Calculations on the gas-phase ligand exchange Ru(Me-amd)2(CO)2 + BCl3 → Ru(Me-amd)Cl(CO)2 + BCl2N(C(CH3)(NCH3))(CH3) (Me-amd: N,N'-dimethylacetamidinate) with transition-state theory with Eckart tunneling on ωB97M-V//ωB97X-D3(BJ) (remark: not checked against measurements; overstated, as the saddle lies below the reactants) yield a log10 of the reaction probability per collision (100 °C, high-pressure limit) of -2.2, a log10 of the reaction probability per collision (200 °C, high-pressure limit) of -3.2, a log10 of the reaction probability per collision (300 °C, high-pressure limit) of -3.8 and a log10 of the reaction probability per collision (400 °C, high-pressure limit) of -4.1.

Calculations on the gas-phase protolysis Sc(Me-amd)Cp2 + CH3OH → Sc(CH3O)Cp2 + HMe-amd (HMe-amd: N,N'-dimethylacetamidine, Me-amd: N,N'-dimethylacetamidinate) with transition-state theory with Eckart tunneling on ωB97M-V//ωB97X-D3(BJ) (remark: this method missed its lab check on rates; overstated, as the saddle lies below the reactants) yield a log10 of the reaction probability per collision (100 °C, high-pressure limit) of -5.3, a log10 of the reaction probability per collision (200 °C, high-pressure limit) of -5.6, a log10 of the reaction probability per collision (300 °C, high-pressure limit) of -5.7 and a log10 of the reaction probability per collision (400 °C, high-pressure limit) of -5.8.

With transition-state theory with Eckart tunneling on ωB97M-V//ωB97X-D3(BJ), we obtain for the gas-phase proton-transfer reaction SiHCl3 + CH3SH → SiHCl2SCH3 + HCl (remark: this method missed its lab check on rates) a log10 of the reaction probability per collision (100 °C, high-pressure limit) of -21.3, a log10 of the reaction probability per collision (200 °C, high-pressure limit) of -17.9, a log10 of the reaction probability per collision (300 °C, high-pressure limit) of -15.6 and a log10 of the reaction probability per collision (400 °C, high-pressure limit) of -14.0.

With transition-state theory with Eckart tunneling on ωB97M-V//ωB97X-D3(BJ), we obtain for the gas-phase proton-transfer reaction Al(C2H5)2(OH) + H2O → Al(C2H5)(OH)2 + C2H6 (remark: this method missed its lab check on rates; overstated, as the saddle lies below the reactants) a log10 of the reaction probability per collision (100 °C, high-pressure limit) of -3.6, a log10 of the reaction probability per collision (200 °C, high-pressure limit) of -3.8, a log10 of the reaction probability per collision (300 °C, high-pressure limit) of -3.9 and a log10 of the reaction probability per collision (400 °C, high-pressure limit) of -4.0.

Calculations on the gas-phase abstraction Sc(Me-amd)Cp2 + H → Sc(CH3NC(CH3)NCH2)Cp2 + H2 (Me-amd: N,N'-dimethylacetamidinate) with transition-state theory with Eckart tunneling on ωB97M-V//ωB97X-D3(BJ) (remark: not checked against measurements) yield a log10 of the reaction probability per collision (100 °C, high-pressure limit) of -4.3, a log10 of the reaction probability per collision (200 °C, high-pressure limit) of -4.0, a log10 of the reaction probability per collision (300 °C, high-pressure limit) of -3.8 and a log10 of the reaction probability per collision (400 °C, high-pressure limit) of -3.6.

Calculations on the gas-phase proton-transfer reaction GaClF2 + HCl → GaCl2F + HF with transition-state theory with Eckart tunneling on ωB97M-V//ωB97X-D3(BJ) (remark: this method missed its lab check on rates; overstated, as the saddle lies below the reactants) yield a log10 of the reaction probability per collision (100 °C, high-pressure limit) of -0.3, a log10 of the reaction probability per collision (200 °C, high-pressure limit) of -0.9, a log10 of the reaction probability per collision (300 °C, high-pressure limit) of -1.4 and a log10 of the reaction probability per collision (400 °C, high-pressure limit) of -1.7.

Calculations on the gas-phase proton-transfer reaction Sn(CH3)2(OH)2 + H2O → Sn(CH3)(OH)3 + CH4 with transition-state theory with Eckart tunneling on ωB97M-V//ωB97X-D3(BJ) (remark: this method missed its lab check on rates) yield a log10 of the reaction probability per collision (100 °C, high-pressure limit) of -22.3, a log10 of the reaction probability per collision (200 °C, high-pressure limit) of -18.8, a log10 of the reaction probability per collision (300 °C, high-pressure limit) of -16.4 and a log10 of the reaction probability per collision (400 °C, high-pressure limit) of -14.7.

With transition-state theory with Eckart tunneling on ωB97M-V//ωB97X-D3(BJ), we obtain for the gas-phase proton-transfer reaction TiFI3 + HF → TiF2I2 + HI (remark: this method missed its lab check on rates) a log10 of the reaction probability per collision (100 °C, high-pressure limit) of -7.9, a log10 of the reaction probability per collision (200 °C, high-pressure limit) of -6.9, a log10 of the reaction probability per collision (300 °C, high-pressure limit) of -6.3 and a log10 of the reaction probability per collision (400 °C, high-pressure limit) of -5.8.